Simulation summary

| crystal | system | functional | remark | result |
|---|---|---|---|---|
| amorphous In-Ga-Zn oxide (In:Ga:Zn = 2:3:1) | O atom (bonded to 3 In; 2.80 Å from the defect) at interstitial H (charge -1; as H on metal; nearest metals Ga at 1.6 Å, In at 2.0 Å, Zn at 3.0 Å, Ga at 3.1 Å and In at 3.5 Å) | LAK on r²SCAN geometries | such values missed their lab check; a learned potential made the glass; usually not the lowest form at this charge; includes a lasting rearrangement of the glass | C_Q(¹⁷O) 4.09 MHz |
| a-In-Zn-O (cation ratio In:Zn = 5:1) | O atom (neighbours Zn at 2.00 Å (which has 5 O), In at 2.09 Å (6 O), In at 2.12 Å (6 O); 2.66 Å from the defect) at an O vacancy (charge +2; the missing O was bonded to 4 In; nearest metals In at 2.0 Å, In at 2.5 Å, In at 2.9 Å, In at 3.0 Å and Zn at 3.2 Å) | LAK on r²SCAN geometries | such values missed their lab check; a learned potential made the glass; includes a lasting rearrangement of the glass | C_Q(¹⁷O) -2.05 MHz; asymmetry parameter η of the electric field gradient tensor 0.73 |
| amorphous indium gallium zinc oxide with an atomic ratio of In:Ga:Zn = 2:1:2 | O atom (bonded to 1 In, 1 Ga and 1 Zn; to 2 In, 1 Ga and 1 Zn without the defect; 3.29 Å from the defect) at an O vacancy (charge 0; the missing O was bonded to 2 In and 1 Zn; nearest metals In at 1.9 Å, Zn at 2.3 Å, Zn at 2.6 Å, In at 2.7 Å and Zn at 3.2 Å) | HSE06 on r²SCAN geometries | such values missed their lab check; a learned potential made the glass; it may ionize in a larger cell | C_Q(¹⁷O) 5.41 MHz |
| In2O3 in the amorphous phase | O atom (bonded to 3 In; 3.95 Å from the defect) at interstitial H (charge -1; as H on metal; nearest metals In at 1.9 Å, In at 2.0 Å, In at 2.8 Å, In at 3.0 Å and In at 3.3 Å) | HSE06 on r²SCAN geometries | such values missed their lab check; a learned potential made the glass; usually not the lowest form at this charge | C_Q(¹⁷O) 4.61 MHz |
| a-Ga-Zn-O (cation ratio Ga:Zn = 5:1) | O atom (neighbours Ga at 1.88 Å (which has 4 O), Ga at 1.90 Å (5 O), Ga at 1.91 Å (4 O); 2.16 Å from the defect) at an O vacancy (charge +2; the missing O was bonded to 2 Ga and 1 Zn; nearest metals Ga at 2.1 Å, Ga at 2.5 Å, Zn at 2.6 Å, Ga at 2.9 Å and Ga at 3.3 Å) | r²SCAN | such values missed their lab check; a learned potential made the glass; includes a lasting rearrangement of the glass | C_Q(¹⁷O) 6.55 MHz; asymmetry parameter η of the electric field gradient tensor 0.17 |
| amorphous In-Ga-Zn oxide (In:Ga:Zn = 1:2:1) | O atom (bonded to 2 In and 1 Ga at 1.84 to 2.13 Å), defect-free, quenched sample 6 | r²SCAN | such values missed their lab check; a learned potential made the glass | C_Q(¹⁷O) 5.89 MHz; asymmetry parameter η of the electric field gradient tensor 0.24 |
| a-Ga-Zn-O (cation ratio Ga:Zn = 1:5) | O atom (bonded to 1 Ga and 3 Zn; 3.61 Å from the defect) at an O vacancy (charge 0; the missing O was bonded to 1 Ga and 3 Zn; nearest metals Ga at 1.4 Å, Zn at 1.7 Å, Zn at 2.0 Å, Zn at 2.3 Å and Zn at 3.4 Å) | r²SCAN | such values missed their lab check; a learned potential made the glass | C_Q(¹⁷O) 1.64 MHz; asymmetry parameter η of the electric field gradient tensor 0.47 |
| a-In-Ga-O (cation ratio In:Ga = 1:2) | O atom (bonded to 1 In and 2 Ga; 3.09 Å from the defect) at an O vacancy holding two H (charge +2; as one H on metal and a hydroxyl; the missing O was bonded to 2 In and 1 Ga; nearest metals Ga at 1.9 Å, In at 2.7 Å, Ga at 3.0 Å, Ga at 3.2 Å and In at 3.4 Å) | r²SCAN | such values missed their lab check; a learned potential made the glass | C_Q(¹⁷O) -3.53 MHz; asymmetry parameter η of the electric field gradient tensor 0.84 |